Formula & Space group & Functional & Enthalpy of formation [eV per atom] & measured \\
\hline
Ta$_3$W$_3$Ge$_2$ & R32 & r2SCAN & -0.11 & - \\
LiClO$_4$·H$_2$O & P1 & r2SCAN+rVV10 & -0.81 & LiClO4(H2O)1 (phase not stated): formation enthalpy -166.6 kcal/mol (298 K) \\